DFT results

- As1 Ba2 Lu1 O6 [Fm3̄m]: PET-OMat-S (machine-learned potential) bulk modulus 141 GPa
- Al4 Ni3 Rh1 [Im3̄m]: PET-OMat-S (machine-learned potential) shear modulus (Hill average) 55.44 GPa, Young's modulus (Hill average) 149.4 GPa, elastic constant C11 186.6 GPa, elastic constant C12 152.0 GPa, elastic constant C44 114.4 GPa, Poisson's ratio (Hill average) 0.348